DFT results

| crystal | system | method | remark | net Bader charge of the reacting O atom at the TS [e] | net Bader charge of the reacting Si atom at the TS [e] | net Bader charge of the reacting B atom at the TS [e] | net Bader charge of the reacting H atom at the TS [e] |
|---|---|---|---|---|---|---|---|
| SiO2 (amorphous, dried, strained exposed Si, 1.4 free OH/nm²) | reaction B2H6 → B2H5* + H* (in which further bonds part too, opening one of the surface's Si-O bonds), 1.45 nm² cell | r2SCAN+rVV10 | one patch of a glass that a learned potential made; the slab has a lower form | -1.60 | 3.29 | 1.92 | -0.73 |